{"formula": "AlN (aluminum nitride)", "case": "Au on the Al site (Au_Al), charge +2, spin 1, about C3v symmetry, nucleus: N with 4 Al at 1.87 to 1.90 Å, 2.91 Å from the atom with the most spin, mean of 6 alike", "xc": "HSE06", "principal ¹⁴N hyperfine value (smallest in size) [MHz]": 0.14, "principal ¹⁴N hyperfine value (middle in size) [MHz]": 0.15, "principal ¹⁴N hyperfine value (largest in size) [MHz]": 3.42, "core-polarization part of the isotropic ¹⁴N hyperfine coupling [MHz]": -1.04}
{"formula": "wurtzite GaN", "sg": "P63mc", "case": "Ca on Ga's site next to interstitial H, charge +1, spin 1/2, about C1 symmetry, nucleus: N with 3 Ga at 1.96 to 1.98 Å and 1 Ca at 2.28 Å, with the most spin", "xc": "HSE06", "principal ¹⁴N hyperfine value (smallest in size) [MHz]": -8.67, "principal ¹⁴N hyperfine value (middle in size) [MHz]": -8.74, "principal ¹⁴N hyperfine value (largest in size) [MHz]": 97.2, "core-polarization part of the isotropic ¹⁴N hyperfine coupling [MHz]": -35.9}